[DFT-r2SCAN] Al8IrY2(103) surface (space group P4/mmm): work function φ = 4.0 eV